Calculated properties

According to r2SCAN+rVV10, a (11-20)-oriented AuRbTe surface (space group P6_3/mmc, hexagonal) has a γ_surf of 0.35 J/m².